DFT results

| Formula | Space group | Functional | Remark | Result |
|---|---|---|---|---|
| Ni(HSeO3)2·4H2O | C2/c | r²SCAN+U+rVV10 | elastically unstable | 44 component of the elastic stiffness tensor in Voigt notation 4.9 GPa; 55 component of the elastic stiffness tensor in Voigt notation 16.8 GPa; 66 component of the elastic stiffness tensor in Voigt notation 1.9 GPa; 15 component of the elastic stiffness tensor in Voigt notation -2.9 GPa; 25 component of the elastic stiffness tensor in Voigt notation 3.6 GPa; 35 component of the elastic stiffness tensor in Voigt notation -8.1 GPa |
| Cu2NiGeO4 | P2/m | r²SCAN+U | - | 11 component of the elastic stiffness tensor in Voigt notation 257 GPa; 12 component of the elastic stiffness tensor in Voigt notation 82.4 GPa; 13 component of the elastic stiffness tensor in Voigt notation 109 GPa; 22 component of the elastic stiffness tensor in Voigt notation 252 GPa; 23 component of the elastic stiffness tensor in Voigt notation 105 GPa; 33 component of the elastic stiffness tensor in Voigt notation 515 GPa |